Calculations on BaSrAl₄Se₄Te₄ (C222, #21) with r²SCAN yield a lowest photon energy hν with α ≥ 10 μm⁻¹ of 3.467 eV, an optical reflectance for 589 nm light of 19.72 %, a refractive index at 589 nm of 2.598, an extinction coefficient k at 589 nm of 0.000, a refractive index at 193 nm of 1.887 and an extinction coefficient k at 193 nm of 2.138.
With r²SCAN, we obtain for PbS (I4/mmm, #139) (remark: doubtful) a lowest photon energy hν with α ≥ 10 μm⁻¹ of 1.851 eV and an extinction coefficient k at 589 nm of 0.880.
With r2SCAN+D3(BJ), we obtain for CuCN (P6mm) (remark: doubtful: it relaxed to a cell whose proportions differ from the given one's by over 8%) a lowest photon energy hν with α ≥ 10 μm⁻¹ of 2.067 eV, an optical reflectance for 589 nm light of 22.90 %, a refractive index at 589 nm of 2.735, an extinction coefficient k at 589 nm of 0.490, a refractive index at 193 nm of 1.813 and an extinction coefficient k at 193 nm of 0.882. Experimentally, CuCN (phase not stated) has a refractive index of 2.07 (at 589 nm, greatest principal value).
With MGGAC, we obtain for In4AlP4Sb (Imm2) (at 2 GPa) a lowest photon energy hν with α ≥ 10 μm⁻¹ of 3.050 eV, an optical reflectance for 589 nm light of 27.32 %, a refractive index at 589 nm of 3.186, a refractive index at 193 nm of 1.553 and an extinction coefficient k at 193 nm of 2.565.